DFT results

compound; space group; case; method; remark; result
sphalerite (zinc monosulfide); -; Rh_Zn center; DD-RSH-CAM; -; "distance from the Rh atom to its nearest neighbour, S (charge -1) 2.36 Å; displacement of the Rh atom from the lattice site (charge -1) 0.30 Å"
HfZrO4; Pc; Si on Hf's site next to a vacancy of O, on the O site with 2 Hf + 1 Zr neighbours at a mean 2.11 Å, net spin 0 μB at charge 0 and 1 μB at charge -1, in a metastable form at charge -1; HSE; "it has rearranged away from the named sites; such values missed their lab check"; "relaxation energy (charge 0, from the geometry of charge -1) 0.90 eV; Huang Rhys factor (charge 0, from the geometry of charge -1) 21; effective phonon energy (charge 0, along the 0/-1 configuration coordinate) 36 meV; effective phonon energy (charge -1, along the 0/-1 configuration coordinate) 35 meV"